compound  space group  system  method  surface energy per unit area [J/m2]
orthorhombic Tc8RhGe  Amm2, orthorhombic  (100)-oriented surface  r2SCAN  2.29